Si: silicon with 4 C added, structure 65c88c; PBEsol; relative energy (starting structure = 0): -5.20 eV